Simulation summary

transition-state theory with Eckart tunneling on r2SCAN-D4//ωB97X-D3(BJ) run on gas-phase oxidative addition Mo(CH2CHCH2)Cp(CO) + Si2H6 → Mo(CH2CHCH2)(SiH3)2Cp(CO) (remark: the same calculation in ωB97M-V missed its lab check on rates; part of the path wasn't followed, so the barrier may be higher; overstated, as the saddle lies below the reactants; may be far slower at low pressure) finished: log10(k∞/cm³ molecule⁻¹ s⁻¹) at 100 °C = -15.1, log10(k∞/cm³ molecule⁻¹ s⁻¹) at 200 °C = -15.1, log10(k∞/cm³ molecule⁻¹ s⁻¹) at 300 °C = -15.1, log10(k∞/cm³ molecule⁻¹ s⁻¹) at 400 °C = -15.1
r2SCAN+rVV10 run on porous organosilicate glass (SiCOH) with a CH3:Si ratio of 2:3 (Si27C18O45H54 model), reaction Si-CH3 + HCl → Si-Cl + CH4 of one molecule with one Si-CH3 bond, at one 1.83 Å bond picked as typical, with the attacked Si bonded to 3 O and 1 C, and the leaving C to 3 H and 1 Si at angles of 110°, 110° and 112° to the bond (remark: not checked against measurements; the glass is a bond-switching model) finished: insertion energy of the intact molecule from the gas phase to a site beside the bond in the empty glass = -0.37 eV
B2GP-PLYP-D3(BJ)//ωB97X-D3(BJ) run on gas-phase dissociative electron attachment e⁻ + SiMe2(NiPr2) → SiMe2⁻ + NiPr2 (remark: not checked against measurements) finished: thermodynamic threshold energy at 0 K = 2.44 eV
r2SCAN+rVV10 run on amorphous Ta2O5 surface with an OH density of 4.7 nm⁻², reaction O-H* + Hf(NMe2)4 → O-Hf(NMe2)3* + HNMe2 (Hf(NMe2)4 = tetrakis(dimethylamido)hafnium) at a full inhibitor layer of aniline (bound by aniline + OH* → C6H6N* + H2O; 3.9 per nm²), less one molecule per cell,, 1.27 nm² cell (remark: not checked against measurements; from a constrained structure, not a true saddle; one patch of a glass that a learned potential made; the slab has a lower form; the top may be a constrained point on the way into the layer) finished: transition-state level, with the zero of energy at the separated reactants = -0.75 eV